Simulation summary

## (0 1 0) RhPtGe2 surface [Pmn2_1, No. 31], 16.6 Å thick film
HSE03 results
remark: doubtful: it includes the strain energy of another functional's geometry
surface energy: 2.1 J/m²

## (0 1 0) KNaTl2O2 surface [Cm, No. 8], 7.1 Å thick film
WC results
remark: doubtful: it includes the strain energy of another functional's geometry
surface energy: 0.3 J/m²

## BaAuGe [P-6m2], (11-20) surface, 6.7 Å film
PET-OMat-S (machine-learned potential) results
surface energy: 0.6 J/m²

## (1 0 0) Pd5Au surface [C2/m, No. 12], 4.5 Å thick film
HSE12 results
remark: doubtful: it includes the strain energy of another functional's geometry
surface energy: 1.2 J/m²